First-principles data

| Formula | Case | Method | Remark | Result |
|---|---|---|---|---|
| O_i close to the Si(110)–SiO$_2$ boundary | 0.7 Å into the Si from interface 1, bonded to 2 Si at charge 0, Fermi level at the VBM of Si, against O2 molecules | HISS | one site in one model; not checked against measurements | E^f (q = 0) -3.20 eV |
| one iridium atom adsorbed on the (111) surface of iridium already carrying 7.8 oxygen atoms per square nanometer | A = 1.03 nm² | r2SCAN+rVV10//rev-vdW-DF2 | the same calculation in rev-vdW-DF2 missed its lab check on clean surfaces | E$_f$ vs. bulk Ir 1.51 eV; ΔΔE_ads vs. clean surface (positive = weaker binding) -0.43 eV |
| C vacancy near the interface of SiO2 on 4H-SiC(11-20) | 2.2 Å into the 4H-SiC from interface 2, at a site bonded to 4 Si, Fermi level at the VBM of 4H-SiC, against graphite | HISS | one site in one model; not checked against measurements | E^f (q = -2) 9.64 eV |
| interstitial molecular O$_2$ in amorphous indium zinc oxide (In:Zn = 2:1) | adjacent to a void, where the charge 0 state is a triplet O$_2$ molecule with no metal bound to either O, Fermi energy at the conduction band edge, relative to gaseous O$_2$ | DFT-r2SCAN | a learned potential made the glass; not checked against measurements, and a related check on crystals missed; without dispersion; one site in one model | defect formation energy E^f[X^q] for q = 0 0.17 eV; defect formation energy E^f[X^q] for q = -1 -0.29 eV |
| cyclo-CCCCHCHCH adsorbed on Mo(321) | - | rev-vdW-DF2 | this method missed its lab check | formation energy ΔE$_f$ with respect to gaseous CH$_4$ and H$_2$ 5.32 eV |
| adsorbed SiIN(CH$_3$)$_2$ on Si-terminated NbSi$_2$(10$\bar{1}$2) | - | rev-vdW-DF2 | this method missed its lab check | ΔE$_{form}$ against gas-phase CH$_4$, NH$_3$, SiH$_4$, HI and H$_2$ -0.87 eV |
| Rh(CO)$_2$* on the Si-terminated RhSi(011) surface (MnP structure type, axes b < a < c) | - | r2SCAN+rVV10//rev-vdW-DF2 | the same calculation in rev-vdW-DF2 missed its lab check | E$_f$ (vs. Rh(s), CH$_4$(g), H$_2$O(g), H$_2$(g)) 2.63 eV |
| surface-bound Ir(C$_2$H$_4$) on IrSi (011) in the b < a < c axis setting, Si-terminated | - | optB88-vdW//rev-vdW-DF2 | the same calculation in rev-vdW-DF2 missed its lab check | E$_f$ [reference phases: Ir(s), CH$_4$(g), H$_2$(g)] 1.71 eV |
| one added water molecule (whole or as two hydroxyls) in amorphous Ga-Zn oxide (Ga:Zn = 2:1) | at a site beside a void where it rests at charge 0 as two hydroxyls, with O bonded to Ga at 1.88 Å, Ga at 1.95 Å, and O bonded to Ga at 1.83 Å, Fermi level at the conduction band minimum, against water vapour | DFT-r2SCAN | a learned potential made the glass; not checked against measurements, and a related check on crystals missed; without dispersion; one site in one model; includes a lasting rearrangement of the glass | defect formation energy E^f[X^q] for q = 0 -1.05 eV |
| TiF2 adsorbed on Si/Ti-terminated C54-TiSi2(131) (axes a < b < c) | - | optB88-vdW//rev-vdW-DF2 | the same calculation in rev-vdW-DF2 missed its lab check | E$_f$ [reference phases: Ti(s), HF(g), H$_2$(g)] -5.39 eV |
| SiCl2I adsorbed on Si-terminated TiSi(210) (axes b < c < a) | - | optB88-vdW//rev-vdW-DF2 | the same calculation in rev-vdW-DF2 missed its lab check; some starts fell apart, so it may be short-lived | formation energy with HCl(g), SiH$_4$(g), HI(g) and H$_2$(g) as reference species -4.26 eV |
| CCCCC adsorbed on Ni-terminated δ-Ni2Si(100) (axes b < a < c) | - | r2SCAN+rVV10//rev-vdW-DF2 | the same calculation in rev-vdW-DF2 missed its lab check | formation energy ΔE$_f$ with respect to gaseous CH$_4$ and H$_2$ 10.64 eV |
| Pt(111) with adsorbed CH$_3$CH$_2$C | - | optB88-vdW//rev-vdW-DF2 | the same calculation in rev-vdW-DF2 missed its lab check | formation energy ΔE$_f$ with respect to gaseous CH$_4$ and H$_2$ 1.33 eV |
| substitutional N at the O site in amorphous InGaZnO$_4$ | on O site, pre-defect bond distances 1.91 Å to Ga and 2.14/2.26/2.33 Å to In, E$_C$ − E$_F$ = 0, w.r.t. ½N$_2$ and ½O$_2$ | DD-PBE0 | a learned potential made the glass; not checked against measurements, and a related check on crystals missed; a single hole may be bound too weakly; one site in one model | defect formation energy E^f[X^q] for q = 0 4.95 eV |
| adsorbed CH$_2$C(CH)N on Si-terminated TaSi$_2$(10$\bar{1}$2) | - | optB88-vdW//rev-vdW-DF2 | the same calculation in rev-vdW-DF2 missed its lab check | E$_f$ [CH$_4$(g)/NH$_3$(g)/H$_2$(g) reference] 2.80 eV |
| F_O in amorphous In-Ga-Zn-O (In:Ga:Zn = 1:4:1) | at an O site with original Ga–O bond lengths of 1.90, 1.90 and 1.92 Å, E$_F$ at the CBM, referenced to ½F$_2$ and ½O$_2$ | DD-PBE0 | a learned potential made the glass; not checked against measurements; one site in one model; may include the glass's own relaxation; includes a lasting rearrangement of the glass | defect formation energy E^f[X^q] for q = -1 -0.10 eV |
| CH$_2$ adsorbed on the (110) facet of tetragonal-phase MoSi$_2$ terminated by molybdenum and silicon | - | rev-vdW-DF2 | this method missed its lab check | formation energy ΔE$_f$ with respect to gaseous CH$_4$ and H$_2$ 0.57 eV |
| Al/Co-terminated CoAl(110) with adsorbed AlH$_3$Cl | - | r2SCAN+rVV10//rev-vdW-DF2 | the same calculation in rev-vdW-DF2 missed its lab check; the slab's lower magnetic state isn't used | E$_f$ [reference phases: Al(s), HCl(g), H$_2$(g)] -4.01 eV |
| Cl_O in amorphous In-Ga-Zn-O (In:Ga:Zn = 5:1:6) | site average, E$_F$ at the conduction-band edge, referenced to ½Cl$_2$ and ½O$_2$ | HISS | a learned potential made the glass; not checked against measurements; the sites that gave a value needn't be typical; some sites trap no further electrons; some of its traps are shallow in r2SCAN, and may ionise in a larger cell | defect formation energy E^f[X^q] for q = -1 3.20 eV |
| Al/Ni-terminated NiAl(110) with adsorbed CH$_3$C(CH$_2$)CH$_2$ | - | RPBE//rev-vdW-DF2 | the same calculation in rev-vdW-DF2 missed its lab check | formation energy ΔE$_f$ with respect to gaseous CH$_4$ and H$_2$ 4.63 eV |
| SiI3 adsorbed on Si-terminated Mo3Si(110) | - | r2SCAN+rVV10//rev-vdW-DF2 | the same calculation in rev-vdW-DF2 missed its lab check | E$_f$ [HI(g)/SiH$_4$(g)/H$_2$(g) reference] -4.32 eV |
| CH2N adsorbed on Al/Ir-terminated IrAl(110) | - | optB88-vdW//rev-vdW-DF2 | the same calculation in rev-vdW-DF2 missed its lab check | E$_f$ [CH$_4$(g)/NH$_3$(g)/H$_2$(g) reference] 1.03 eV |
| atomic H adsorbed on Si-terminated CoSi2(111) precovered with 1.3 Co(Cp) per nm² | 1.49 nm² cell | rev-vdW-DF2 | this method missed its lab check on clean surfaces | formation energy relative to H$_2$(g) -0.29 eV |
| Ru(10$\bar{1}$1) with adsorbed CNH | - | rev-vdW-DF2 | this method missed its lab check | E$_f$ [CH$_4$(g)/NH$_3$(g)/H$_2$(g) reference] 0.71 eV |